## Ru in P6_3/mmc, substitutional Mn-Mn pair on Ru sites, 96-site supercell, 4.25 Å apart, on lattice sites 4.27 Å apart, sharing 3 host neighbours, parallel moments
RPBE on rescaled r2SCAN geometries results
remark: the same calculation in r2SCAN missed its lab check on indium's pairs in Cu and Ag; the functionals find different magnetic states
binding energy (positive if they attract): -0.008 eV

## amorphous Ga-Zn mixed oxide with a molar Ga-to-Zn ratio of 1:5, Zn atom (bonded to 4 O; 3.79 Å from the defect) at interstitial H (charge -1; as a hydroxyl; nearest metals Ga at 2.4 Å, Zn at 2.4 Å, Zn at 2.8 Å, Zn at 3.0 Å and Zn at 3.1 Å)
r2SCAN results
remark: not checked against measurements; a learned potential made the glass; metals trap two of the electrons, and in HSE06 such forms are almost never as stable as charge +1; includes a lasting rearrangement of the glass; without the cell's charged background, about 0.2 eV higher per unit of positive charge; with the core hole its sign may differ
initial-state Zn 1s binding-energy shift (relative to its element's mean in the defect-free film): -0.16 eV
initial-state Zn 1s binding-energy shift (relative to the same atom without the defect): -0.35 eV

## AsH3 adsorbate on a hydroxylated monoclinic HfO2(001) surface with a bridging OH coverage of 7.6 per nm², coverage 0.95 per nm², intact
r2SCAN+rVV10 results
deformation energy of the surface: 0.18 eV
deformation energy of the adsorbate: 0.03 eV
interaction energy of the deformed adsorbate and surface: -0.69 eV
nonlocal dispersion term of the adsorption energy: -0.24 eV
zero-point energy change on adsorption: 0.06 eV
highest harmonic wavenumber of the adsorbate: 2246 cm-1

## interstitial H near the interface of Si3N4 on GaN(1-100), 5.8 Å into the GaN from interface 2, bonded to 1 Ga + 1 N at charge +1, bonded to 3 Ga at charge -1
r2SCAN results
remark: one site in one model; a metastable level in HSE06; the H stays a proton, with its electrons on the stack's own atoms; the same calculation in HSE06 missed its lab check
transition level above valence band of GaN (0/-1): 1.51 eV

## hexagonal La2O3, Al-on-La substitution complexed with a H interstitial, charge 0, spin 1/2, about C1 symmetry, nucleus: La with 7 O at 2.33 to 2.80 Å and 1 H at 2.69 Å, with the most spin
HSE06 results
remark: this charge is never the stable one; the cell is far too small for this state
net spin on the atom (in its Voronoi cell): 0.138 electrons
net s spin on the atom (in its PAW sphere): 0.002 electrons
net p spin on the atom (in its PAW sphere): 0.006 electrons
net d spin on the atom (in its PAW sphere): 0.051 electrons
net f spin on the atom (in its PAW sphere): 0.012 electrons

## Hf-site Zn near the a-HfO2/a-InGa3Zn2O8 interface, 5.6 Å into the amorphous HfO2 from interface 2, at a site bonded to 7 O
HSE06 results
remark: one site in one model; includes a wider rearrangement of the stack; involves a charge at which the stack's own anions bond to each other; not converged with the cell's size; this method missed its lab check; includes rebonding
mass-weighted displacement ΔQ between the charge states (0/-2): 13.6 amu^½ Å

## reaction ZrCpCl2* + AlH3Cl* → ZrHCpCl2* + AlH2Cl* on Al-terminated D023-ZrAl3(110)
harmonic transition-state theory on RPBE//rev-vdW-DF2 results
log10 of the forward rate constant in s⁻¹ (200 °C, per site at unit coverages): 1.0
log10 of the forward rate constant in s⁻¹ (300 °C, per site at unit coverages): 3.2
log10 of the forward rate constant in s⁻¹ (400 °C, per site at unit coverages): 4.7
log10 of the backward rate constant in s⁻¹ (300 °C, per site at unit coverages): -1.2

## grain boundary diffusion of Pt along the Σ5 (310)[001] symmetric tilt grain boundary in fcc Rh
RPBE results
remark: the same calculation in r2SCAN missed its lab check
migration barrier of the pair of substitutional Pt and a vacancy on Rh sites (along [001]): 0.93 eV
migration barrier of the pair of substitutional Pt and a vacancy on Rh sites (along [1-30]): 0.97 eV
migration barrier of the Pt interstitial or interstitialcy (along [1-30]): 0.52 eV